{"formula": "a-SiO2 terminated by OH at an areal density of 4.1 nm⁻²", "case": "band of the Si-O stretch of OH bonded to Si (the higher in wavenumber of 2 such; one mode per cell) at the reacting site before the step O-H* + O-HfI3* → (O)2HfI2* + HI (earlier: HfI4 binds at O-H and loses I as HI), cell area 1.5 nm²", "xc": "rev-vdW-DF2", "remark": "not checked against measurements; one small patch, and a learned potential made the glass", "infrared intensity (per cell, field normal to the surface) [km/mol]": 26}